Computed values

crystal & space group & case & method & F–Ga distance for the 2 nearest Ga atoms among the neighbors of F and of its initial site [Å] & F–Ga stretching force constant for the 2 nearest Ga atoms among the neighbors of F and of its initial site [eV/Å²] & d(F–Ga) for the 3rd–4th closest Ga atoms among the neighbours of F and of its original site [Å] & radial force constant for the 3rd to 4th shortest F–Ga contacts (counting Ga atoms neighbouring F or its unrelaxed site) [eV/Å²] \\
\hline
gallium(III) arsenide & - & F(As) defect, charge +2, F relaxed off the site & PBEsol & 2.05 & 2.0 & 3.47 & -0.3 \\
zinc-blende GaSb & F-43m & F on Sb's site, neutral, F relaxed off the site, like an interstitial beside a vacancy & r²SCAN & 2.04 & 1.9 & 3.23 & 0.0 \\